Simulation summary

We ran HSE06 with spin-orbit coupling on hexagonal antiperovskite Ba3SbN [P6_3/mmc] and found that its E_g,dir − E_g (HSE06+SOC) is 0.00 eV and its HSE06 energy gap without minus with spin-orbit interaction is 0.14 eV. When 1T-PtS2 is calculated with HSE06 with spin-orbit coupling, the E_g,dir − E_g (HSE06+SOC) is 0.32 eV and the HSE06 energy gap without minus with spin-orbit interaction is -0.08 eV. When MgAl2Se4 [R-3m] is calculated with HSE06 with spin-orbit coupling, the E_g,dir − E_g (HSE06+SOC) is 0.00 eV and the HSE06 energy gap without minus with spin-orbit interaction is 0.14 eV. We ran HSE06 with spin-orbit coupling on rock-salt CdS [Fm-3m] and found that its E_g,dir − E_g (HSE06+SOC) is 1.48 eV and its HSE06 energy gap without minus with spin-orbit interaction is 0.00 eV. When Cu2SiTe3 [Cc] is calculated with HSE06 with spin-orbit coupling, the E_g,dir − E_g (HSE06+SOC) is 0.09 eV and the HSE06 energy gap without minus with spin-orbit interaction is 0.20 eV. We ran HSE06 with spin-orbit coupling on PdPtS2 [Pmmm] and found that its E_g,dir − E_g (HSE06+SOC) is 0.12 eV and its HSE06 energy gap without minus with spin-orbit interaction is 0.03 eV. When TlLuMg3S5 [R3m] is calculated with HSE06 with spin-orbit coupling, the E_g,dir − E_g (HSE06+SOC) is 1.27 eV and the HSE06 energy gap without minus with spin-orbit interaction is 0.37 eV. We ran HSE06 with spin-orbit coupling on LiSr2AuP2 [P-6m2] and found that its E_g,dir − E_g (HSE06+SOC) is 0.00 eV and its HSE06 energy gap without minus with spin-orbit interaction is 0.01 eV.